| compound | symmetry | theory | remark | result |
|---|---|---|---|---|
| La2 Pt1 Si1 | Amm2 | r2SCAN | - | ε2 at 3 eV excluding the intraband (Drude) term 9.4; ε2 at 5 eV excluding the intraband (Drude) term 8.6 |
| Ag1 Ba1 Ge1 In2 | Imm2 | r2SCAN | - | Drude plasma frequency 3.75 eV; root-mean-square Fermi velocity 7.33 ×10⁵ m/s; ρ0 × λ 27.2 ×10⁻¹⁶ Ω m²; minimum plasma frequency 2.76 eV; largest principal plasma frequency 4.56 eV; product of bulk resistivity and mean free path (ρ0λ) along the optimal axis 18.5 ×10⁻¹⁶ Ω m² |
| Ba3 Lu2 O9 Os1 | P3̄m1 | HSE06 | - | calculated Eg 0.91 eV |
| orthorhombic I | - | r²SCAN+rVV10 | - | stiffness coefficient c44 29.2 GPa; stiffness coefficient c55 3.9 GPa; stiffness coefficient c66 7.4 GPa |
| La1 O12 Sb5 | R3̄m | r2SCAN | - | dNN(Sb–O) 1.98 angstrom; dNN(La–O) 2.68 angstrom |
| Pd1 Zn2 Zr1 | Cmcm | r2SCAN | - | energy width ΔE of the hyperbolic window 0.00 eV; average interband ε₂ between 800 and 2500 nm 39 |
| B4 Nb5 Ru10 Zn1 | P4/m | r2SCAN | - | dNN(Ru–B) 2.12 angstrom; dNN(Ru–Zn) 2.59 angstrom; dNN(Nb–Ru) 2.62 angstrom; dNN(Nb–B) 2.63 angstrom |
| Ni2 Pd2 Si1 Sn1 | P4mm | r2SCAN | metallic, and in good metals electrons carry most of the heat | Pugh ratio (K/G) 3.74; speed of sound (longitudinal) 4.90 km s⁻¹; transverse sound velocity 2.18 km s⁻¹; average speed of sound 2.45 km s⁻¹; TD 301 K; amorphous limit of the lattice thermal conductivity 0.88 W/(m K) |
| Ba3 O9 Rh2 Zr1 | P6₃/mmc | r2SCAN | - | magnetic moment 0.13 μB/atom |
| Co1 Ge1 | Pnma | r2SCAN | - | magnetic moment 0.00 μB/atom |
| Co3O5F | P2/m | r²SCAN+U | - | heat of formation -1.07 eV/atom |
| Zr4PN2 | Cmcm | r2SCAN | - | P-site Vzz -3.56 ×10²¹ V/m²; P quadrupolar asymmetry parameter ηQ 0.81; N-site Vzz -1.26 ×10²¹ V/m²; N quadrupolar asymmetry parameter ηQ 0.88; magnitude of the N quadrupole coupling constant 0.621 MHz; max. NQR freq. (N) 0.603 MHz |
| Cu5 S7 Sn2 | C2 | r2SCAN | - | band center ε_3p − EF of occupied S states -4.09 eV |
| TiCuSi | P-62m | r2SCAN | - | dNN(Cu–Si) 2.37 angstrom; dNN(Ti–Si) 2.61 angstrom |
| Ru1 Sn1 Ti1 V1 | F4̄3m | r2SCAN | - | absolute local spin moment on V including SOC 2.37 μB; net spin magnetic moment including spin–orbit interaction 2.99 μB per formula unit |
| Cs2 In1 Li1 Sb2 | Ibam | r²SCAN+rVV10 | - | Cs-site Vzz -1.98 ×10²¹ V/m²; Cs quadrupolar asymmetry parameter ηQ 0.56; magnitude of the Cs quadrupole coupling constant 0.164 MHz; max. NQR freq. (Cs) 0.034 MHz; Li-site Vzz 0.069 ×10²¹ V/m²; Li quadrupolar asymmetry parameter ηQ 0.96 |
| Ag1 La4 Ni2 | Cmcm | r2SCAN | - | bulk resistivity times mean free path along the axis where the product is largest 37.0 ×10⁻¹⁶ Ω m² |
| La2 Mg6 Si3 | P6̄2m | r2SCAN | - | heat of formation -0.38 eV/atom |
| F9 K3 Mg2 Ni1 | P3̄m1 | HSE06 | - | calculated Eg 6.61 eV |
| Zn3 Zr5 | Cmmm | r2SCAN | - | energy width ΔE of the hyperbolic window 0.00 eV; average interband ε₂ between 800 and 2500 nm 48 |
| Ag2 Au8 Sb1 | P4/mmm | r2SCAN | - | n(Ag 4d) per atom summed over filled states 9.9; band center ε_4d − EF of occupied Ag states -4.57 eV; n(Au 5d) per atom summed over filled states 9.8; band center ε_5d − EF of occupied Au states -4.33 eV; n(Sb 5s) per atom summed over filled states 1.9; band center ε_5s − EF of occupied Sb states -9.42 eV |
| skutterudite Co2Ge3Te3 | R-3 | r2SCAN | - | Pugh ratio (K/G) 1.33; speed of sound (longitudinal) 5.05 km s⁻¹; transverse sound velocity 3.10 km s⁻¹; average speed of sound 3.42 km s⁻¹; TD 371 K; amorphous limit of the lattice thermal conductivity 0.83 W/(m K) |
| Ir6 Pt1 W5 | Immm | r2SCAN | - | DOS at EF 0.48 per eV per atom |
| Cl1 Rb1 Te2 Th1 | P2₁/m | r²SCAN+rVV10 shifted to the HSE06 gap | - | calculated energy difference ΔE (absorption onset minus band gap) 0.23 eV; direct-transition absorption onset at α = 10 × 10⁴ cm⁻¹ 2.77 eV; direct absorption coefficient at 589 nm 0.00 per μm; photovoltaic efficiency limit of a 0.5 μm film from direct optical transitions 10.6 % |
| Sc3NiZn8 | R3m | r2SCAN | - | reflectance trough wavelength 500 nm; reflectivity at the dip 52 % |
| YCo2GeB | I4mm | r2SCAN | - | CIELAB lightness 72; CIELAB a* 3; CIELAB yellow-blue coordinate b* 1; CIELAB chroma C* 3 |
| Ca4 In3 Si1 | Pmm2 | r2SCAN | - | 3d-projected local density of states at the Fermi level per eV per calcium atom 0.35; 5s-projected local density of states at the Fermi level per eV per indium atom 0.023; 5p-projected local density of states at the Fermi level per eV per indium atom 0.66; 3p-projected local density of states at the Fermi level per eV per silicon atom 0.29 |
| As1 Cl2 K5 S4 | Amm2 | HSE06 | - | calculated Eg 3.31 eV |
| Sc3ZrGa12 | P4/mmm | r2SCAN | - | unscreened Drude plasma energy 6.22 eV; lowest of the three principal unscreened plasma energies 6.09 eV; lowest plasmon energy 14.74 eV; −Re(ε)/Im(ε) at a wavelength of 633 nm 0.15; solar absorptivity of the opaque material 32 %; VLT (10 nm film) 12 % |
| Ir3 Ni1 Si4 Zr2 | P4̄m2 | r2SCAN | - | unscreened Drude plasma energy 3.84 eV; lowest of the three principal unscreened plasma energies 3.28 eV; lowest plasmon energy 21.03 eV; solar absorptivity of the opaque material 45 %; VLT (10 nm film) 27 %; energy width ΔE of the hyperbolic window 0.00 eV |
| Ti3PdO | Cmcm | r2SCAN | - | DOS at EF 0.69 per eV per atom |
| MnSb2N4H8S4 | C2/c | r²SCAN+rVV10 | - | absolute local spin moment on Mn including SOC 4.21 μB |